Simulation summary

crystal	space group	case	method	remark	result
NaCsPH	P3m1	-	DD-r2SCANH	-	computed lowest direct bandgap 2.801 eV
Sn₂LiNaBr₆	R3	-	PET-MAD-S 1.6 (machine-learned potential)	-	B0 6 GPa
K2CdSnS4	I-42m	-	r2SCAN meta-GGA	-	lowest zone-center optical phonon frequency (negative if imaginary) 67.08 cm⁻¹; relative permittivity εr (electronic contribution, averaged over directions) 4.492; zero-frequency electronic refractive index (directional average) 2.119; linear birefringence (e-ray index minus o-ray index) 0.275
K2CdSnBi2	P3m1	-	PET-MAD-S 1.6 (machine-learned potential)	-	c44 5.25 GPa; Hill-averaged Poisson ratio 0.290
La₂AsTe	R-3m	-	HSE06 hybrid DFT	-	computed VBM–CBM gap 0.00 eV
Sr₄BrCl₇	P-43m	-	PBEsol+D3(BJ)	doubtful: it includes the strain energy of another functional's geometry	E_mix (ref. SrCl₂ and SrBr₂, both Fm-3m) 6.718 meV/atom
Sc₂CF₂	R-3m	+2.25% biaxial (0001) strain at constant perpendicular cell length	HSE06+D3	-	computed VBM–CBM gap 2.06 eV
CaGe2Ir2	I4/mmm	-	optB88-vdW	-	formation energy per atom -0.51 eV per atom